## orthorhombic Co₂InSc₈ [No. 44]
r²SCAN results
bulk modulus: 69 GPa

## La2Ir5B4 [Fmmm]
r²SCAN results
bulk modulus: 218 GPa

## tetragonal Cu₂GeSe₄ [No. 121]
r²SCAN results
bulk modulus: 40 GPa

## Zr3Co8Ir [R3m]
r²SCAN results
bulk modulus: 182 GPa

## tetragonal MnRu₃Ta₂ [No. 123]
r²SCAN results
bulk modulus: 214 GPa

## MgSiAsP [I212121]
r²SCAN results
bulk modulus: 72 GPa

## Eu4Bi3 [I-43d]
r2SCAN+rVV10 results
bulk modulus: 40 GPa

## La6Ge2Te3Se [C2/m]
r2SCAN+rVV10 results
bulk modulus: 62 GPa

## Sc3RuPt2 [P4/mmm]
r²SCAN results
bulk modulus: 155 GPa

## trigonal Ni₂RhSb₆ [No. 162]
r²SCAN results
bulk modulus: 103 GPa

## hexagonal Ag₃LaPd₂ [No. 191]
r²SCAN results
bulk modulus: 105 GPa

## Y3Au2Ga9 [Immm]
r²SCAN results
bulk modulus: 90 GPa